First-principles data

wurtz-stannite Cu2MgS4Si by r2SCAN+rVV10 -> ΔEf -0.85 eV atom⁻¹
hexagonal FeRh3 [#187] by DFT-r2SCAN -> net magnetization 0.00 μB per atom
(211)-oriented tetragonal Co8Fe surface [#139] by DFT-r2SCAN -> vacuum work function 4.52 eV
C15 CaAl2 [Fd-3m], (331) surface by DFT-r2SCAN -> vacuum work function 3.21 eV
LiFeP [P4/nmm] by DFT-r2SCAN -> maximum local magnetic moment 2.39 μ_B, saturation magnetisation μ_0M_s 0.00 T, magnitude of the spin polarization at the Fermi level 0.00 %, energy of the lowest non-ferromagnetic order relative to the ferromagnetic state -166 meV per magnetic atom
cubic Lu3Os4Si13 [#223] by DFT-r2SCAN -> bulk modulus 154 GPa
tetragonal As2Ni4Zr [#136] by DFT-r2SCAN (remark: the magnetic order is undecided) -> maximum local magnetic moment 0.13 μ_B, saturation magnetisation μ_0M_s 0.07 T, magnitude of the spin polarization at the Fermi level 9 %, energy of the lowest non-ferromagnetic order relative to the ferromagnetic state 1 meV per magnetic atom
orthorhombic FeNiSi [#62] by r2SCAN+DMFT at 600 K with a fixed double counting -> smaller of the magnetic-ion shares of the valence and conduction band edge states in DMFT, taken as 0 when no gap exists or a wide band sets it 0.00 %, DMFT lasting moment m averaged over the Fe sites 1.21 μ_B
tetragonal AsPdRh [#129] by the relaxation of a second structure type (r2SCAN) -> DFT energy gap in the C1_b (MgAgAs-type) structure 0.00 eV
(100)-oriented monoclinic Fe7Mn6 surface [#12] by DFT-r2SCAN -> γ_surf 2.08 J/m2
(11-21)-oriented trigonal ordered CdTe0.8Se0.2 surface [#156] by r2SCAN+rVV10 -> γ_surf 0.38 J/m2
rhombohedral Al4As4CdSe [#160] by the RPA on the bulk modulus (on r2SCAN's orbitals) -> bulk modulus in the random-phase approximation 71.1 GPa
tetragonal Sc5Te4 [#87] by derived from the RPA on formation and cohesion (on r2SCAN's orbitals) -> compound formation energy per tellurium atom in the random phase approximation -2.38 eV
TeSe5 [C2] by r2SCAN+rVV10 -> ΔEf -0.01 eV atom⁻¹
orthorhombic LaYO3 (lanthanum yttrium oxide) [#73] by DFT-HSE06 -> Young's modulus calculated with HSE06 145 GPa, shear modulus (HSE06) 55 GPa, B (HSE06) 134 GPa, specific modulus of elasticity 26.2 GPa cm³/g
pyrochlore gadolinium ruthenate, double counting: fixed, bands: pbesol, kelvin: 600 by PBEsol+DMFT at 600 K with a fixed double counting, paramagnetic -> charge gap of the paramagnetic DMFT solution 0.0 eV, largest long-lived local moment along one axis in paramagnetic DMFT 1.51 μ_B, largest DMFT instantaneous local moment m_inst along the spin quantisation axis 2.004 μ_B
(101)-oriented orthorhombic CoGeIn surface [#62] by DFT-r2SCAN -> γ_surf 0.75 J/m2
monoclinic H26Mg7Sr6 [#12] by the RPA on a reaction (on r2SCAN's orbitals, with some energies from r2SCAN) (remark: from its rivals and with the correction of another form of a product) -> average H2 desorption energy for complete release (RPA) 1.31 eV per molecule
orthorhombic GeHf3N [#63] by DFT-r2SCAN -> net magnetization 0.00 μB per atom
(20-1)-oriented monoclinic Ag3S2SbSe2 surface [#5] by r2SCAN+rVV10 (remark: perhaps lowered by a distortion) -> γ_surf 0.43 J/m2
orthorhombic Al2Ca3Ge2 [#71] by DFT-r2SCAN -> crystal density 3.05 g cm⁻³, energy relative to the most stable decomposition products -12 meV atom⁻¹, cohesive energy of the solid 3.64 eV atom⁻¹, density of states at the Fermi energy 0.25 per eV per atom
Fe3Co4Ge2 [P-3m1], (11-20) surface by DFT-r2SCAN -> γ_surf 1.98 J/m2
(310)-oriented tetragonal B2CrTa2 surface [#127], no spin by DFT-PBEsol -> vacuum work function 4.51 eV
monoclinic NaCuO2 (sodium cuprate(III)) [#12] by DFT-r2SCAN -> bulk modulus 74 GPa